{"compound": "monoclinic HfO2", "space_group": "P21/c", "system": "interstitial H next to interstitial N, net spin 1 μB at charge +1 and 0 μB at charge 0, in a metastable form at charge +1", "method": "HSE06", "remark": "one charge is never the lowest (negative U); such barriers missed their lab check, and real ones can be far lower", "electron capture barrier Eb (classical, CCD, initial charge state q = +1) [eV]": 2.26, "Marcus-theory energy barrier to electron capture, initial charge +1 [eV]": 1.20}